Simulation summary

Calculations on Zn2SnO4 (P4122) with Zr at 3.12% of the Zn positions and a dopant density of 7.7×10^20 cm^-3 (periodically repeated neutral dopants, site with 6 O neighbors and point symmetry 2, r2SCAN lattice constants of the pristine host, no SOC) with LAK on r2SCAN geometries (remark: not checked against measurements; another form is close in energy, and other methods may prefer it) yield a centroid of the Zr d resonance in the conduction band with respect to the VBM of 4.53 eV, an energy above the valence band edge of the bottom of the conduction-band Zr d level of 4.12 eV, an energy above the valence band edge of the top of the Zr d level in the conduction band of 4.79 eV, an electron occupancy of the resonant Zr d level in the CB of 0.0 % and a Zr-projected weight of the Zr d resonance in the conduction band of 57 %.